Calculations on P on N's site next to a vacancy of Ga in wurtzite GaN [P63mc] (net spin 1 μB at charge 0 and 0 μB at charge -1) with DD-r2SCAN (remark: the same atoms are lower as another defect; it has rearranged away from the named sites) yield a transition level ε(0/-1) measured from the VBM of 3.53 eV and a transition level ε(0/-1) measured down from the CBM of 0.16 eV.

With HISS, we obtain for amorphous indium silicon oxide (In:Si = 14:1 in atomic ratio) with interstitial hydrogen (N = 152 atoms, sample 3, EF − E_CBM = 0, with respect to ½H2) (remark: a learned potential made the glass; not checked against measurements) a ΔEf of the most stable configuration among the sites, q = +1 of -1.32 eV and a formation energy of the charge -1 defect at its most stable site, with only hydrides counted in the -1 state of 0.11 eV.

Calculations on CoH(PF3)4_ads → CoH(PF3)3_ads + PF3_ads on the Co/Si-terminated (100) face of CoSi (areal density of preadsorbed Si = 14.1 nm⁻²) (surface cell area 1.56 nm²) with rev-vdW-DF2 yield a cobalt-phosphorus distance in the activated complex (bond being broken) of 2.39 Å, a ν_imag of the transition state (magnitude, slab frozen) of 11 cm⁻¹, a q_Bader(ads) at the TS of -0.95 e and a ZPE correction to the forward barrier of -0.05 eV.

Calculations on an F atom (in F4Mo; bonded to Mo; F-Mo 1.85 Å; one of 2 alike) of reacted MoF6 (split into F4MoO (with O from the slab, on O and Ti) and 2 × F (on Ti)) on clean (110) face of TiO2 in the rutile structure (adsorption density 0.87 nm⁻²) with r2SCAN ΔSCF on r2SCAN+rVV10 geometries (remark: its lab check passed, but had no case like this; other products may be lower) yield a binding energy Eb of the fluorine 1s level with respect to the vacuum level of the surface without adsorbates (calibrated to one measured line) of 690.09 eV.

With r2SCAN+rVV10, we obtain for non-polar orthorhombic (Pbcn) Hf0.5Zr0.5O2 with Al on 3.12% of the cation sites and H on 1.56% of the anion sites (stress-free, one quasi-random Zr16Hf15AlO63H cell) (remark: not checked against measurements) a min(apc, bpc, cpc) of 4.950 Å, an intermediate pseudocubic lattice constant of 5.185 Å and a longest pseudocubic axis of 5.666 Å.

Calculations on the reaction Si2H6* → 2 SiH3* on Ni-terminated δ-Ni2Si(100) (axes b < a < c) precovered with 2.9 CH2CHCH2 per nm² (surface cell area 1.05 nm²) with r2SCAN+rVV10//rev-vdW-DF2 (remark: the same calculation in rev-vdW-DF2 missed its lab check on clean surfaces' barriers; the layer rearranges into a higher form than its reference, and a lower one may exist; the clean surface was searched harder than the layer; only an estimate, as no saddle converged) yield a ΔETS relative to the clean surface (gas-phase reference for both) of 1.03 eV.

With BEEF-vdW on rev-vdW-DF2 geometries, we obtain for an ordered monolayer of the sulfonic acid C6H6O3S (R-SO3H → RSO3* + H*, R = phenyl, H* on a surface anion) on rutile GeO2, clean (110) surface (remark: this kind of calculation missed its lab check; sensitive to the slab's thickness; at one density or more, not every molecule is bonded to the surface; at one density or more, protons moved, so the layer isn't quite the equation's product) an energetically most favorable coverage on a per-molecule basis (out of 2.8, 3.74 and 4.2) of 2.80 molecules/nm².

Calculations on an O atom (bonded to 1 Ga and 2 Zn; 3.63 Å from the defect) at interstitial H (charge -1; as a hydroxyl; nearest metals Zn at 2.3 Å, Zn at 2.3 Å, Ga at 2.4 Å, Zn at 2.4 Å and Zn at 2.6 Å) in gallium zinc oxide (amorphous, 1 Ga per 5 Zn) with r2SCAN (remark: not checked against measurements; a learned potential made the glass; it may ionize in a larger cell; metals trap two of the electrons, and in HSE06 such forms are almost never as stable as charge +1; without the cell's charged background, about 0.2 eV higher per unit of positive charge; with the core hole its sign may differ) yield an O 1s BE shift (initial state only) vs. mean O BE of the defect-free film of -0.34 eV and an initial-state O 1s core-level binding energy shift relative to the same atom in the defect-free structure of 0.03 eV.

Calculations on the reaction Se-Se + HCl → Se-Cl + H-Se of one molecule with one Se-Se bond in GeSe2 in the amorphous state (3 typical bonds, averaged) with rev-vdW-DF2 on r2SCAN+rVV10 geometries (remark: the same calculation in r2SCAN+rVV10 missed its lab check on reaction energies; a learned potential made the glass; many such bonds gave no path; at some sites the attacked bond doesn't fully break) yield a ΔE_rxn (vs. free molecule + empty glass, negative = favourable) of 0.53 eV.

With DD-PBE0 on HSE06 geometries, we obtain for a pair made of a F dopant on a C site and a vanadium dopant on a Si site in 4H-SiC (4H polytype, charge +1, spin 3/2, on the hexagonal site of C and the quasi-cubic site of Si, about C1 symmetry, nucleus: Si with 4 C at 1.86 to 1.89 Å, 3.12 Å from the atom with the most spin) (remark: this charge is never the stable one; a state with opposed spins is lower; the ground state is unsure) a net unpaired spin inside the atomic Voronoi polyhedron of 0.018 electrons.

Calculations on a pair made of an In dopant on a Zn site and an O vacancy defect (In_Zn–Vac_O) in B4 ZnO (spin-polarized, total moment 1 μB at charge state +2 and 0 μB at charge state +1) with DD-r2SCAN (remark: one charge is never the lowest (negative U); the pair isn't bound at some charges; such barriers missed their lab check, and real ones can be far lower) yield a classical electron-capture energy barrier from the crossing of the configuration-coordinate curves, initial charge +2 of 0.60 eV, a Marcus electron-capture barrier, q = +2 of 0.45 eV and a hole capture barrier from Marcus theory (initial charge state +1) of 0.00 eV.

Calculations on C on O's site next to interstitial K in alpha-quartz SiO2 [P3221] (in its lowest form at each charge) with HSE06 (remark: the supercell may bias an open shell's anisotropy; depends on the cell's size; not checked against measurements) yield an ε(+1/0) − E_VBM at ΔV/V = -1.5% (hydrostatic) of 3.461 eV, an ε(+1/0) − E_VBM at ΔV/V = +1.5% (hydrostatic) of 3.545 eV, a CTL (+1/0) referenced to the valence band edge, -2% in-plane biaxial strain on (001) of 3.393 eV, a Fermi level above EV at which the stable charge state changes between +1 and 0, for the lowest-energy defect orientation at -1% strain under uniaxial stress along [100] of 3.474 eV and a Fermi level above EV at which the stable charge state changes between +1 and 0, for the lowest-energy defect orientation at +1% strain under uniaxial stress along [100] of 3.541 eV.

With r2SCAN+rVV10, we obtain for the reaction Sn(dmae)* + F* + Hdmae(g) → Sn(dmae)2* + HF(g) (dmae = 2-dimethylaminoethoxide) at a top Sn atom (originally bonded to 5 O and 1 F) on fluorinated (110) surface of rutile SnO2 bearing 9.3 F atoms per nm² (1.29 nm² surface cell) (remark: not checked against measurements; a ligand is more a radical than an anion; a state may be metastable; its electronic state is in doubt; sensitive to the slab's thickness) a ΔE of ligand uptake of 1.78 eV.

With LAK on r2SCAN geometries, we obtain for an O atom (bonded to 1 In and 3 Zn at 1.96 to 2.20 Å) in indium zinc oxide (amorphous, 1 In per 2 Zn) (defect-free quenched configuration #6) (remark: such values missed their lab check; a learned potential made the glass) a ¹⁷O QCC (C_Q) of -2.10 MHz.

With TASK, we obtain for Hf on Ga's site near the interface of amorphous HfO2 on amorphous InGa3Zn2O8 (6.2 Å into the amorphous InGa3Zn2O8 from interface 1, at a site bonded to 5 O) (remark: one site in one model; shallow levels aren't counted) a lowest-formation-energy charge state across the whole amorphous InGa3Zn2O8 band gap of 1 e.

Calculations on Cl in place of Si at the coincident-lattice interface between the Si-terminated (111) face of NiSi2 and the O-terminated (0001) face of α-quartz SiO2 (interfacial solute density of one atom per 0.88 nm², 7:4 surface cells in coincidence at 19.1°, SiO2 side strained by 2.4% and 2.4%) with PBEsol (remark: the same calculation in r2SCAN missed its lab check; an idealized interface, with no sites tried inside the SiO2; the partner has distorted; the conductor would break within itself first; the bare oxygen-rich face may have a lower form) yield a Δ(2γ_int) per solute atom in the Rice-Wang model, solute on the NiSi2 fracture surface (negative = embrittling) of -1.72 eV.

With PBEsol on r2SCAN+rVV10 geometries, we obtain for an isolated slab with 6 metal-atom layers built from bulk P21/c ZrO2 in the (001) orientation (unpassivated slab, 2×1 in-plane supercell, 2 Y in place of Zr and 1 missing O per 54 Å², dopants in the second cation plane) (remark: not checked against measurements; includes a lasting rearrangement of the host) a solution energy E_sol with respect to C-type Y2O3 and monoclinic ZrO2 of -0.084 eV per Y and a vacuum-level offset of the doped film minus that of the undoped film (dopant-side face relative to the opposite face) of -0.51 eV.

With HISS, we obtain for interstitial H near the interface of HfO2 on Ge(001) (0.2 Å into the Ge from interface 1, the upper (001) face of Ge against HfO2, bonded to 1 O at charge +1, bonded to 1 O at charge -1, Fermi level at the VBM of Ge, against H2 molecules) (remark: one site in one model; includes a wider rearrangement of the stack; not checked against measurements) a ΔEf, charge state +1 of -2.31 eV.

Calculations on one impact of a neutral 25 eV Ar atom on pristine amorphous Al2O3 surface (impact along the surface normal, aimed at 0.1 Å from the centre of the broadest gap between the top-lying atoms, b = 0.60 Å relative to O 1.6 Å below the top and b = 1.78 Å relative to Al 1.7 Å below the top, slab at 0 K, at the peak of the force on the projectile) with r2SCAN (remark: not checked against measurements; one trajectory, not a mean; a learned potential made the glass) yield a potential energy relative to the slab at rest and the projectile at infinity of 8.43 eV.

With HSE06, we obtain for Nb on Al's site in InAl3P4 [P-43m] (an ordered alloy, with the pure elements as reservoirs) (remark: a hybrid suits this metal reservoir poorly; not checked against measurements) a formation energy for EF in the middle of the band gap of 1.91 eV, a favoured charge state with the Fermi energy at the middle of the band gap of 0.00 e, a formation energy in the +2 charge state with the Fermi level at the valence band maximum of 0.63 eV, a formation energy in the +1 charge state with the Fermi level at the valence band maximum of 0.88 eV, a formation energy in the 0 charge state with the Fermi level at the valence band maximum of 1.91 eV and a formation energy in the -1 charge state with the Fermi level at the valence band maximum of 4.22 eV.

With rev-vdW-DF2, we obtain for bond scission in SiHN(CH3)2* to give N(CH3)2* and SiH* on NiSi(010) with a mixed Ni–Si termination (axis convention b < a < c) (remark: this method missed its lab check) an intrinsic activation energy of the surface step, from the adsorbed reactant of 0.31 eV.

Calculations on the gas-phase dissociative ionization e⁻ + Co(acac)(C4H6) → Co(acac)⁺ + 1,3-C4H6 + 2 e⁻ (acac: acetylacetonato, ligand: butadiene) with PBE0-D3(BJ)//ωB97X-D3(BJ) (remark: not checked against measurements) yield a thermochemical onset at 0 K of 8.54 eV.

Calculations on a Zn atom (neighbours O at 1.92, 1.92 and 1.93 Å; H at 1.70 Å; nearest metal In at 2.97 Å; 1.7 Å from the defect) at interstitial H (charge -1; as H on metal; nearest metals Zn at 1.7 Å, In at 1.9 Å, In at 2.3 Å, In at 3.1 Å and In at 3.4 Å) in indium zinc oxide (amorphous, 5 In per 1 Zn) with HSE06 on r2SCAN geometries (remark: such values missed their lab check; a learned potential made the glass; usually not the lowest form at this charge) yield a ⁶⁷Zn quadrupole coupling C_Q (eQV_zz/h) of 19.1 MHz and a quadrupole asymmetry parameter η of 0.26.

With LDA, we obtain for vacancy-compensated Ho-doped Pca2₁ Hf0.5Zr0.5O2, Ho on 12.5% of cation sites and vacancies on 3.12% of O sites (zero stress, single Hf14Zr14Ho4O62 SQS, single domain, axis 1 ∥ long axis, axis 3 ∥ P (fluorite reference)) (remark: not checked against measurements; functionals disagree widely) a piezoelectric coefficient e33 of -0.80 C/m2.

Calculations on an F atom (in C4F5; bonded to C, and to Hf of the surface) of reacted hexafluorobutadiene (split into C4F5 (on Hf and O) and F (on Hf)) on fluorinated monoclinic HfO2(001) surface with 7.6 bridging F atoms per nm² (adsorption density 0.95 nm⁻²) with r2SCAN ΔSCF on r2SCAN+rVV10 geometries (remark: not checked against measurements; one of several forms of this termination; the surface is metastable, as it has a lower form; other products may be lower) yield a F 1s core-level shift vs. gas-phase C4F6 (F bonded to C, F–C bond length 1.35 Å) of -0.24 eV, an initial-state part of the F 1s shift (relative to F bonded to C in gaseous C4F6, F-C 1.35 Å) of 1.38 eV and a final-state (screening) part of the F 1s shift (relative to F bonded to C in gaseous C4F6, F-C 1.35 Å) of -1.62 eV.

Calculations on low-k OSG Si-C scission by 2 HF (aqueous, cluster model Si(OH)2F-CH3) (associative mechanism, 3 additional explicit waters, preformed etchant complex at 1 mol/L) with r2SCAN-D4/SMD//B3LYP-D4 (remark: this method missed its lab check; B3LYP-D4 and ωB97M-V disagree, so the saddle may be misplaced) yield a free energy of activation ΔG_act (25 °C, max. rise from reactants or any prior minimum) of 125.9 kJ/mol and a log₁₀(k_TST/s⁻¹) per bond (25 °C, [preassociated etchant] = 1 M) of -9.3.

With RPBE, we obtain for O diffusion along the Σ13 (431)[-111] symmetric tilt grain boundary in bcc W (remark: the same calculation in r2SCAN missed its lab check) an energy of O in the substitutional position above its ground-state configuration there of 0.90 eV and an energy penalty for interstitial occupancy by O relative to its most stable state there of 0.00 eV.

With r2SCAN with HSE06 band edges, we obtain for an interstitial N atom (N_i) in rhombohedral BaTiO3 (under the most favourable growth conditions for the dopant, Δμ_N = -1.03 eV relative to the elemental phase) (remark: a lower state may be missing; not checked against measurements) a formation energy in the +4 charge state with the Fermi level at the valence band maximum of 0.25 eV, a formation energy in the +3 charge state with the Fermi level at the valence band maximum of 0.51 eV, a formation energy in the +2 charge state with the Fermi level at the valence band maximum of 1.96 eV, a formation energy in the +1 charge state with the Fermi level at the valence band maximum of 3.82 eV, a formation energy in the 0 charge state with the Fermi level at the valence band maximum of 5.64 eV and a formation energy in the -1 charge state with the Fermi level at the valence band maximum of 8.27 eV.

Calculations on the aqueous cleavage of the Si-Si bond of SiF-Si at a corner of a ten-atom cage cut from silicon and capped with H, as on a (111) face (a cluster model of silicon) by water (helped by H3PO4) (with 3 extra explicit water molecules and 1 M etchant, via an associative route) with ωB97M-V/C-PCM//B3LYP-D4 (remark: this method missed its lab check) yield a ΔG(separated reactants → reactant complex) at 25 °C of 37.5 kJ/mol, a G(TS1) − G(separated reactants) for Si–O formation at 25 °C of 92.4 kJ/mol, a ΔG(separated reactants → intermediate adduct) at 25 °C of 80.6 kJ/mol, a TS2 free energy relative to the sum of the isolated reactants (Si-Si breaking, transfer of 2 H, T = 25 °C) of 110.5 kJ/mol and a G(product complex) − G(separated reactants) at 25 °C of -48.0 kJ/mol.

With r2SCAN, we obtain for an ordered alloy with Si on 1 of 16 Ge sites in Ge [Fd-3m] (neutral Ge15Si cell of symmetry F-43m, in shear on (111) along [11-2], other stresses relaxed) a true stress in shear at 1.4% strain of 0.66 GPa, a true stress in shear at 3.5% strain of 1.60 GPa, a true stress in shear at 7% strain of 2.99 GPa, a true stress in shear at 10.5% strain of 4.18 GPa, a true stress in shear at 14% strain of 5.02 GPa and a true stress in shear at 17.5% strain of 5.68 GPa.

Calculations on an O atom (bonded to 1 In and 2 Ga; 3.70 Å from the defect) at an O vacancy (charge +2; the missing O was bonded to 2 In and 1 Ga; nearest metals Ga at 2.1 Å, In at 2.3 Å, In at 3.2 Å, In at 3.2 Å and Zn at 4.0 Å) in low-density amorphous InGaZnO4 (4.75 g/cm³) with r2SCAN (remark: not checked against measurements; a learned potential made the glass; includes a lasting rearrangement of the glass; without the cell's charged background, about 0.2 eV higher per unit of positive charge; with the core hole its sign may differ) yield an O 1s BE shift (initial state only) vs. mean O BE of the defect-free film of 0.17 eV and an initial-state O 1s core-level binding energy shift relative to the same atom in the defect-free structure of -0.48 eV.

Calculations on the reaction CCH2CHCC* → CCHCHCC* + H* on Ir(100) with optB88-vdW//rev-vdW-DF2 (remark: not checked against measurements) yield a reaction energy for separately adsorbed reactants and products of -0.06 eV.